DFT results

When negative charge carriers (e⁻) in Y2MgF8 (space group C2/m) is calculated with HSE06 with spin–orbit coupling, the thermopower S with 1e+18 carriers/cm³ at 300 K is -429 μV K⁻¹, the thermopower S with 1e+19 carriers/cm³ at 300 K is -239 μV K⁻¹, the thermopower S with 1e+20 carriers/cm³ at 300 K is -79 μV K⁻¹ and the thermopower S with 1e+21 carriers/cm³ at 300 K is -34 μV K⁻¹.

We ran HSE06 with spin–orbit coupling on negative charge carriers (e⁻) in LiAsF6·3H2O (space group P63mc) and found that its thermopower S with 1e+18 carriers/cm³ at 300 K is -482 μV K⁻¹, its thermopower S with 1e+19 carriers/cm³ at 300 K is -287 μV K⁻¹, its thermopower S with 1e+20 carriers/cm³ at 300 K is -116 μV K⁻¹ and its thermopower S with 1e+21 carriers/cm³ at 300 K is -28 μV K⁻¹.

We ran r²SCAN with spin–orbit coupling on hole transport in barium yttrium oxide (BaY2O4) (space group Cmcm) and found that its thermopower S with 1e+18 carriers/cm³ at 300 K is 756 μV K⁻¹, its thermopower S with 1e+19 carriers/cm³ at 300 K is 558 μV K⁻¹, its thermopower S with 1e+20 carriers/cm³ at 300 K is 361 μV K⁻¹ and its thermopower S with 1e+21 carriers/cm³ at 300 K is 178 μV K⁻¹.

We ran HSE06 with spin–orbit coupling on negative charge carriers (e⁻) in β-calcium pentafluoroaluminate and found that its thermopower S with 1e+18 carriers/cm³ at 300 K is -420 μV K⁻¹, its thermopower S with 1e+19 carriers/cm³ at 300 K is -228 μV K⁻¹ and its thermopower S with 1e+20 carriers/cm³ at 300 K is -75 μV K⁻¹.

We ran r²SCAN with spin–orbit coupling on hole transport in Sr3BN3 (space group P4/mmm) (remark: The undoped crystal's own electrons and holes change the coefficient by 10 μV/K or more up to 10¹⁸ per cm³ at 900 K, and the second set's often at heavier doping and lower temperature too. Those values hang on the gap, and on giving electrons and holes the same relaxation time. r2SCAN usually makes a gap too narrow. HSE06 gives these bands a gap of 1.30 eV) and found that its thermopower S with 1e+18 carriers/cm³ at 300 K is 562 μV K⁻¹, its thermopower S with 1e+19 carriers/cm³ at 300 K is 365 μV K⁻¹, its thermopower S with 1e+20 carriers/cm³ at 300 K is 183 μV K⁻¹ and its thermopower S with 1e+21 carriers/cm³ at 300 K is 41 μV K⁻¹.

We ran r²SCAN with spin–orbit coupling on negative charge carriers (e⁻) in BaLu2O4 (space group Pnma) and found that its thermopower S with 1e+18 carriers/cm³ at 300 K is -444 μV K⁻¹, its thermopower S with 1e+19 carriers/cm³ at 300 K is -251 μV K⁻¹, its thermopower S with 1e+20 carriers/cm³ at 300 K is -92 μV K⁻¹ and its thermopower S with 1e+21 carriers/cm³ at 300 K is -20 μV K⁻¹.

We ran HSE06 with spin–orbit coupling on hole transport in orthorhombic lanthanum tantalate and found that its thermopower S with 1e+18 carriers/cm³ at 300 K is 738 μV K⁻¹, its thermopower S with 1e+19 carriers/cm³ at 300 K is 540 μV K⁻¹, its thermopower S with 1e+20 carriers/cm³ at 300 K is 342 μV K⁻¹ and its thermopower S with 1e+21 carriers/cm³ at 300 K is 149 μV K⁻¹.

We ran r²SCAN with spin–orbit coupling on negative charge carriers (e⁻) in SrMgGe2O6 (space group C2/c) and found that its thermopower S with 1e+18 carriers/cm³ at 300 K is -375 μV K⁻¹, its thermopower S with 1e+19 carriers/cm³ at 300 K is -187 μV K⁻¹ and its thermopower S with 1e+20 carriers/cm³ at 300 K is -56 μV K⁻¹.

We ran HSE06 with spin–orbit coupling on negative charge carriers (e⁻) in PbLa3VO8 (space group Cmcm) and found that its thermopower S with 1e+18 carriers/cm³ at 300 K is -730 μV K⁻¹, its thermopower S with 1e+19 carriers/cm³ at 300 K is -532 μV K⁻¹, its thermopower S with 1e+20 carriers/cm³ at 300 K is -335 μV K⁻¹ and its thermopower S with 1e+21 carriers/cm³ at 300 K is -148 μV K⁻¹.

When negative charge carriers (e⁻) in titanium(IV) iodate (Ti(IO3)4) (space group P-1) is calculated with HSE06 with spin–orbit coupling, the thermopower S with 1e+18 carriers/cm³ at 300 K is -478 μV K⁻¹, the thermopower S with 1e+19 carriers/cm³ at 300 K is -284 μV K⁻¹, the thermopower S with 1e+20 carriers/cm³ at 300 K is -120 μV K⁻¹ and the thermopower S with 1e+21 carriers/cm³ at 300 K is -53 μV K⁻¹.

We ran r²SCAN with spin–orbit coupling on negative charge carriers (e⁻) in rubidium aluminate (RbAlO2) (space group Fd-3m) and found that its thermopower S with 1e+18 carriers/cm³ at 300 K is -374 μV K⁻¹, its thermopower S with 1e+19 carriers/cm³ at 300 K is -187 μV K⁻¹ and its thermopower S with 1e+20 carriers/cm³ at 300 K is -55 μV K⁻¹.

We ran r²SCAN with spin–orbit coupling on holes in GeIr2Se5 (space group P2/m) (remark: The undoped crystal's own electrons and holes change the coefficient by 10 μV/K or more up to 10¹⁸ per cm³ at 600 K and up to 10¹⁹ at 900 K, and the second set's often at heavier doping and lower temperature too. Those values, of which some even have their sign reversed, hang on the gap, and on giving electrons and holes the same relaxation time. r2SCAN usually makes a gap too narrow. HSE06 gives these bands a gap of 1.30 eV) and found that its thermopower S with 1e+18 carriers/cm³ at 300 K is 684 μV K⁻¹, its thermopower S with 1e+19 carriers/cm³ at 300 K is 486 μV K⁻¹, its thermopower S with 1e+20 carriers/cm³ at 300 K is 289 μV K⁻¹ and its thermopower S with 1e+21 carriers/cm³ at 300 K is 101 μV K⁻¹.

When negative charge carriers (e⁻) in CaHf(BO3)2 (space group R-3) is calculated with r²SCAN with spin–orbit coupling, the thermopower S with 1e+18 carriers/cm³ at 300 K is -658 μV K⁻¹, the thermopower S with 1e+19 carriers/cm³ at 300 K is -460 μV K⁻¹, the thermopower S with 1e+20 carriers/cm³ at 300 K is -266 μV K⁻¹ and the thermopower S with 1e+21 carriers/cm³ at 300 K is -101 μV K⁻¹.

When negative charge carriers (e⁻) in ordered InTe0.5S2.5 (space group P1) is calculated with HSE06 with spin–orbit coupling, the thermopower S with 1e+18 carriers/cm³ at 300 K is -523 μV K⁻¹, the thermopower S with 1e+19 carriers/cm³ at 300 K is -329 μV K⁻¹, the thermopower S with 1e+20 carriers/cm³ at 300 K is -162 μV K⁻¹ and the thermopower S with 1e+21 carriers/cm³ at 300 K is -49 μV K⁻¹.

We ran HSE06 with spin–orbit coupling on negative charge carriers (e⁻) in NaAuSe2 (space group P21/c) and found that its thermopower S with 1e+18 carriers/cm³ at 300 K is -627 μV K⁻¹, its thermopower S with 1e+19 carriers/cm³ at 300 K is -429 μV K⁻¹, its thermopower S with 1e+20 carriers/cm³ at 300 K is -240 μV K⁻¹ and its thermopower S with 1e+21 carriers/cm³ at 300 K is -83 μV K⁻¹.

We ran r²SCAN with spin–orbit coupling on holes in Cu2BeSiS4 (space group I-42m) and found that its thermopower S with 1e+18 carriers/cm³ at 300 K is 558 μV K⁻¹, its thermopower S with 1e+19 carriers/cm³ at 300 K is 362 μV K⁻¹, its thermopower S with 1e+20 carriers/cm³ at 300 K is 181 μV K⁻¹ and its thermopower S with 1e+21 carriers/cm³ at 300 K is 68 μV K⁻¹.

We ran r²SCAN with spin–orbit coupling on hole transport in α-zinc orthovanadate and found that its thermopower S with 1e+18 carriers/cm³ at 300 K is 590 μV K⁻¹, its thermopower S with 1e+19 carriers/cm³ at 300 K is 394 μV K⁻¹, its thermopower S with 1e+20 carriers/cm³ at 300 K is 212 μV K⁻¹ and its thermopower S with 1e+21 carriers/cm³ at 300 K is 92 μV K⁻¹.

When negative charge carriers (e⁻) in Lu(OH)2Cl (space group P21/m) is calculated with r²SCAN with spin–orbit coupling, the thermopower S with 1e+18 carriers/cm³ at 300 K is -500 μV K⁻¹, the thermopower S with 1e+19 carriers/cm³ at 300 K is -305 μV K⁻¹, the thermopower S with 1e+20 carriers/cm³ at 300 K is -130 μV K⁻¹ and the thermopower S with 1e+21 carriers/cm³ at 300 K is -42 μV K⁻¹.

We ran r²SCAN with spin–orbit coupling on holes in CaCdGe (space group P-62m) (remark: The undoped crystal's own electrons and holes change the coefficient by 10 μV/K or more up to 10²⁰ per cm³ at 300 K, up to 10²⁰ at 600 K and up to 10²⁰ at 900 K, and the second set's often at heavier doping and lower temperature too. Those values, of which some even have their sign reversed, hang on the overlap, and on giving electrons and holes the same relaxation time. r2SCAN can close a real gap. HSE06 gives these bands no gap) and found that its thermopower S with 1e+18 carriers/cm³ at 300 K is -21 μV K⁻¹, its thermopower S with 1e+19 carriers/cm³ at 300 K is -18 μV K⁻¹, its thermopower S with 1e+20 carriers/cm³ at 300 K is 1 μV K⁻¹ and its thermopower S with 1e+21 carriers/cm³ at 300 K is 20 μV K⁻¹.

When hole transport in Y2Cu2O2SeS (space group P4mm) is calculated with r²SCAN with spin–orbit coupling, the thermopower S with 1e+18 carriers/cm³ at 300 K is 599 μV K⁻¹, the thermopower S with 1e+19 carriers/cm³ at 300 K is 404 μV K⁻¹, the thermopower S with 1e+20 carriers/cm³ at 300 K is 222 μV K⁻¹ and the thermopower S with 1e+21 carriers/cm³ at 300 K is 80 μV K⁻¹.

When hole transport in platinum(IV) sulfate (Pt(SO4)2) (space group C2/m) is calculated with r²SCAN with spin–orbit coupling (remark: The holes are so heavy that they may hop rather than move in bands, which the calculation assumes), the thermopower S with 1e+18 carriers/cm³ at 300 K is 766 μV K⁻¹, the thermopower S with 1e+19 carriers/cm³ at 300 K is 568 μV K⁻¹, the thermopower S with 1e+20 carriers/cm³ at 300 K is 370 μV K⁻¹ and the thermopower S with 1e+21 carriers/cm³ at 300 K is 175 μV K⁻¹.

We ran HSE06 with spin–orbit coupling on hole transport in SiAsS3 (space group C2/m) and found that its thermopower S with 1e+18 carriers/cm³ at 300 K is 612 μV K⁻¹, its thermopower S with 1e+19 carriers/cm³ at 300 K is 415 μV K⁻¹, its thermopower S with 1e+20 carriers/cm³ at 300 K is 224 μV K⁻¹ and its thermopower S with 1e+21 carriers/cm³ at 300 K is 66 μV K⁻¹.

We ran HSE06 with spin–orbit coupling on hole transport in InGa2Sb3 (space group Cc) and found that its thermopower S with 1e+18 carriers/cm³ at 300 K is 390 μV K⁻¹, its thermopower S with 1e+19 carriers/cm³ at 300 K is 198 μV K⁻¹ and its thermopower S with 1e+20 carriers/cm³ at 300 K is 65 μV K⁻¹.

We ran r²SCAN with spin–orbit coupling on negative charge carriers (e⁻) in Hg2BeTe3 (space group Cmc21) (remark: The undoped crystal's own electrons and holes change the coefficient by 10 μV/K or more up to 10¹⁸ per cm³ at 900 K, and the second set's often at heavier doping and lower temperature too. Those values hang on the gap, and on giving electrons and holes the same relaxation time. r2SCAN usually makes a gap too narrow. HSE06 gives these bands a gap of 0.93 eV) and found that its thermopower S with 1e+18 carriers/cm³ at 300 K is -172 μV K⁻¹, its thermopower S with 1e+19 carriers/cm³ at 300 K is -60 μV K⁻¹ and its thermopower S with 1e+20 carriers/cm³ at 300 K is -48 μV K⁻¹.

When negative charge carriers (e⁻) in B20 RhSn is calculated with r²SCAN with spin–orbit coupling (remark: The undoped crystal's own electrons and holes change the coefficient by 10 μV/K or more up to 10²¹ per cm³ at 300 K, up to 10²¹ at 600 K and up to 10²¹ at 900 K, and the second set's often at heavier doping and lower temperature too. Those values, of which some even have their sign reversed, hang on the overlap, and on giving electrons and holes the same relaxation time. HSE06 gives these bands no gap), the thermopower S with 1e+18 carriers/cm³ at 300 K is 31 μV K⁻¹, the thermopower S with 1e+19 carriers/cm³ at 300 K is 31 μV K⁻¹, the thermopower S with 1e+20 carriers/cm³ at 300 K is 31 μV K⁻¹ and the thermopower S with 1e+21 carriers/cm³ at 300 K is -6 μV K⁻¹.

When hole transport in Sr4PtTi3O12 (space group P4/m) is calculated with HSE06 with spin–orbit coupling, the thermopower S with 1e+18 carriers/cm³ at 300 K is 652 μV K⁻¹, the thermopower S with 1e+19 carriers/cm³ at 300 K is 454 μV K⁻¹, the thermopower S with 1e+20 carriers/cm³ at 300 K is 260 μV K⁻¹ and the thermopower S with 1e+21 carriers/cm³ at 300 K is 81 μV K⁻¹.

When electrons in BaSrZn2F8 (space group I-4) is calculated with HSE06 with spin–orbit coupling, the thermopower S with 1e+18 carriers/cm³ at 300 K is -418 μV K⁻¹, the thermopower S with 1e+19 carriers/cm³ at 300 K is -226 μV K⁻¹ and the thermopower S with 1e+20 carriers/cm³ at 300 K is -75 μV K⁻¹.

We ran HSE06 with spin–orbit coupling on negative charge carriers (e⁻) in ordered Mg0.5Cd0.5GeP2 (space group I-4) and found that its thermopower S with 1e+18 carriers/cm³ at 300 K is -501 μV K⁻¹, its thermopower S with 1e+19 carriers/cm³ at 300 K is -312 μV K⁻¹, its thermopower S with 1e+20 carriers/cm³ at 300 K is -149 μV K⁻¹ and its thermopower S with 1e+21 carriers/cm³ at 300 K is -57 μV K⁻¹.

We ran HSE06 with spin–orbit coupling on negative charge carriers (e⁻) in Ba2BiInS5 (space group Cmc21) and found that its thermopower S with 1e+18 carriers/cm³ at 300 K is -569 μV K⁻¹, its thermopower S with 1e+19 carriers/cm³ at 300 K is -371 μV K⁻¹, its thermopower S with 1e+20 carriers/cm³ at 300 K is -178 μV K⁻¹ and its thermopower S with 1e+21 carriers/cm³ at 300 K is -29 μV K⁻¹.

When hole transport in Ca(SCN)2·2H2O (space group Pnma) is calculated with HSE06 with spin–orbit coupling, the thermopower S with 1e+18 carriers/cm³ at 300 K is 710 μV K⁻¹, the thermopower S with 1e+19 carriers/cm³ at 300 K is 511 μV K⁻¹, the thermopower S with 1e+20 carriers/cm³ at 300 K is 313 μV K⁻¹ and the thermopower S with 1e+21 carriers/cm³ at 300 K is 121 μV K⁻¹.

When holes in Bi3InS6 (space group Cmc21) is calculated with r²SCAN with spin–orbit coupling (remark: The undoped crystal's own electrons and holes change the coefficient by 10 μV/K or more up to 10¹⁸ per cm³ at 900 K, and the second set's often at heavier doping and lower temperature too. Those values hang on the gap, and on giving electrons and holes the same relaxation time. r2SCAN usually makes a gap too narrow. HSE06 gives these bands a gap of 1.46 eV), the thermopower S with 1e+18 carriers/cm³ at 300 K is 717 μV K⁻¹, the thermopower S with 1e+19 carriers/cm³ at 300 K is 518 μV K⁻¹, the thermopower S with 1e+20 carriers/cm³ at 300 K is 320 μV K⁻¹ and the thermopower S with 1e+21 carriers/cm³ at 300 K is 119 μV K⁻¹.

We ran r²SCAN with spin–orbit coupling on negative charge carriers (e⁻) in stannite Cu2HgSiTe4 (space group I-42m) (remark: The undoped crystal's own electrons and holes change the coefficient by 10 μV/K or more up to 10¹⁸ per cm³ at 300 K, up to 10¹⁹ at 600 K and up to 10¹⁹ at 900 K, and the second set's often at heavier doping and lower temperature too. Those values hang on the gap, and on giving electrons and holes the same relaxation time. r2SCAN usually makes a gap too narrow. HSE06 gives these bands a gap of 0.65 eV) and found that its thermopower S with 1e+18 carriers/cm³ at 300 K is -293 μV K⁻¹, its thermopower S with 1e+19 carriers/cm³ at 300 K is -153 μV K⁻¹ and its thermopower S with 1e+20 carriers/cm³ at 300 K is -48 μV K⁻¹.